6H-perovskite Ba₃YIr₂O₉
functional: r²SCAN
elastic constant (C11): 198 GPa
elastic constant (C12): 94.8 GPa
elastic constant (C13): 93.2 GPa
elastic constant (C33): 248 GPa
elastic constant (C44): 34.7 GPa

Mg₂VWO₆ (No. 14)
functional: r2SCAN+U
elastic constant (C46): 1.3 GPa